First-principles data

formula, system, theory, remark, result
gaseous BF(OH)⁻, "singlet, anion of: fluoro(hydroxo)boron", ωB97X-D3(BJ), -, B–F distance 1.389 Å; B–O distance 1.414 Å; ∠F–B–O 107 deg
gaseous BFBr2⁺, "doublet, cation of: dibromofluoroborane", ωB97X-D3(BJ), -, B–F distance 1.273 Å; center–ligand internuclear distance R(B–Br) 1.911 Å; θ(Br–B–Br) 98 deg; ∠Br–B–F 131 deg
transition state for the gas-phase ligand-exchange reaction BF3 + BCl3 → BClF2 + BCl2F, reaction step 2 of 2 on the singlet potential energy surface, ωB97X-D3(BJ), -, d(B–F) for the bond broken by the reaction 1.67 Å; Mayer bond order (MBO) of the B–F bond cleaved during the reaction 0.51; d(B–Cl) for the bond broken by the reaction 2.13 Å; Mayer bond order (MBO) of the B–Cl bond cleaved during the reaction 0.60; d(B–Cl) for the bond formed by the reaction 1.90 Å; B-Cl Mayer bond order (bond formed by the reaction) 0.87
intermediate in the gas-phase ligand-exchange reaction MoO2F2 + BH3 → MoH(O)2F + BH2F, "singlet, whose only reacting bonds are the old Mo-F and the new Mo-H, off the path", ωB97X-D3(BJ), -, d(B–F) for the bond formed by the reaction 3.91 Å; B-F Mayer bond order (bond formed by the reaction) 0.00
gaseous BFI, name: fluoroiodoboron, ωB97X-D3(BJ), -, B–F distance 1.300 Å; B–I distance 2.132 Å; ∠F–B–I 123 deg
the first transition state in the aqueous cleavage of the B-F bond of [B(OH)3-F]⁻ by water, "3 further explicit waters, in pure water, dissociative path; at this point: B-F breaks", B3LYP-D4/C-PCM, -, distance between the central B and the leaving F 1.966 Å; magnitude of the imaginary vibrational frequency 241 cm^-1
gaseous BF(OH), name: fluoro(hydroxo)boron, ωB97X-D3(BJ), -, B–F distance 1.319 Å; B–O distance 1.348 Å; ∠F–B–O 121 deg
first transition state in the aqueous cleavage of the B-F bond of [B(OH)3-F]⁻ by water (helped by HF), "3 further explicit waters, etchant at 1 mol/L, dissociative path; at this point: B-F breaks and H transfer", B3LYP-D4/C-PCM, -, distance between the central B and the leaving F 1.977 Å; magnitude of the imaginary vibrational frequency 248 cm^-1
gaseous BF(OH2), name: aquafluoroboron, ωB97X-D3(BJ), the neutral has a lower form, B–F distance 1.269 Å; B–O distance 2.857 Å; ∠F–B–O 94 deg
gaseous BF3(NCMe), name: (acetonitrile)trifluoroboron, ωB97X-D3(BJ), -, center–ligand internuclear distance R(B–F) 1.354 Å; B–N distance 1.831 Å; θ(F–B–F) 116 deg; ∠F–B–N 101 deg
product-side complex on the gas-phase ligand-exchange pathway from RuF5 + BH3 to RuHF4 + BH2F, spin quartet, ωB97X-D3(BJ), -, d(B–F) for the bond formed by the reaction 1.34 Å; B-F Mayer bond order (bond formed by the reaction) 1.10
transition state for the gas-phase ligand-exchange reaction TaF5 + BCl3 → TaClF4 + BCl2F, reaction step 2 of 2 on the singlet potential energy surface, ωB97X-D3(BJ), -, d(B–F) for the bond formed by the reaction 1.45 Å; B-F Mayer bond order (bond formed by the reaction) 0.80
gaseous BF3(CO), -, PBE0-D3(BJ), -, "B-F bond distance, center to ligand 1.313 Å; B-C bond distance, center to ligand 2.788 Å; IAO net atomic charge on the central boron atom 1.03 e; Q_Bader of the central B 2.48 e"
gaseous BF(NH2)⁻, "singlet, anion of: amidofluoroboron", ωB97X-D3(BJ), -, B–F distance 1.407 Å; B–N distance 1.442 Å; ∠F–B–N 107 deg